Simulation summary

compound  symmetry  case  theory  remark  result
Heusler Cu₂ErIn  -  -  TM  -  N(E) within ~0.4 eV of E_F 1.296 states/eV per atom; spin polarisation near the Fermi level -71.00 %; largest single-site spin moment (m_max) 2.778 Bohr magnetons
Ir₃MoO₈  #148  neutral missing O atom (VO) (next to 3 Ir), 24-atom cell  DFT (LDA)  -  N(E) within ~0.4 eV of E_F 0.363 states/eV per atom
Al₄C₄Nb₇Ti  #156  Ge replacing C (GeC) (site 2 of 4), 25% Ge  r2SCAN+SOC  -  N(E) within ~0.4 eV of E_F 0.439 states/eV per atom
Rh₃Ru  #221  neutral missing Ru atom (VRu), 32-atom cell  MS-PBEl  -  N(E) within ~0.4 eV of E_F 1.117 states/eV per atom
BCrZr  #129  neutral native B interstitial (Bᵢ), 24-atom cell  DFT-PBEsol  -  N(E) within ~0.4 eV of E_F 0.519 states/eV per atom
Ba3Os2RuRh3P6  F222  -  DFT-PBEsol  -  N(E) within ~0.4 eV of E_F 0.399 states/eV per atom; G_VRH 56.62 GPa; Hill-averaged Young's modulus 143.5 GPa; Γ-point frequency of the computational cell's topmost phonon branch 408.6 1/cm; ΔH_mix relative to BaRuRhP₂ (I-4m2) and BaOsRhP₂ (I-4m2) -1.465 meV/atom; Poisson's ratio (Voigt–Reuss–Hill average) 0.268
Ba3Al5  P63/mmc  Ge substituting for Al (3-fold site), 1 in 20  DFT-PBEsol  -  N(E) within ~0.4 eV of E_F 0.473 states/eV per atom
purple plague (Al₂Au)  -  Rh replacing Al (RhAl), 1 in 32  BEEF-vdW  doubtful  N(E) within ~0.4 eV of E_F 0.352 states/eV per atom
SrCaZn2Si2  P-3m1  -  HSE12s  -  N(E) within ~0.4 eV of E_F 0.182 states/eV per atom
Hf₃N₆VZr₂  #99  neutral missing vanadium atom (Va_V), 48-atom cell  r2SCAN+rVV10  not the ground state  N(E) within ~0.4 eV of E_F 0.258 states/eV per atom; spin polarisation near the Fermi level 4.43 %; total magnetic moment per cell 5.596 Bohr magnetons; largest single-site spin moment (m_max) 1.831 Bohr magnetons
LiWF6  Fm-3m  Br substituting for F, 1 in 24  DFT-HSE06  -  N(E) within ~0.4 eV of E_F 0.351 states/eV per atom
In₃NiSi₂Y₃  #157  neutral native Si interstitial (Siᵢ), 27-atom cell  DFT-r2SCAN  -  N(E) within ~0.4 eV of E_F 0.440 states/eV per atom
InPt  #221  -  r2SCAN-L  -  N(E) within ~0.4 eV of E_F 0.366 states/eV per atom
Au₁₀BaCa  #47  neutral missing Au atom (VAu) (site 1 of 5), 24-atom cell  WC  -  N(E) within ~0.4 eV of E_F 0.336 states/eV per atom
fct CoPt  -  Mn replacing Pt (MnPt), 25% Mn  DFT-PBEsol  -  N(E) within ~0.4 eV of E_F 1.297 states/eV per atom; spin polarisation near the Fermi level -30.52 %; total magnetic moment per cell 11.28 Bohr magnetons; largest single-site spin moment (m_max) 3.271 Bohr magnetons
AlGa₂Mn₃  #65  neutral missing Mn atom (VMn) (next to 4 Al, 4 Ga and 4 Mn), 36-atom cell  DFT-r2SCAN  -  N(E) within ~0.4 eV of E_F 0.475 states/eV per atom; spin polarisation near the Fermi level -24.02 %; total magnetic moment per cell 48.64 Bohr magnetons; largest single-site spin moment (m_max) 3.437 Bohr magnetons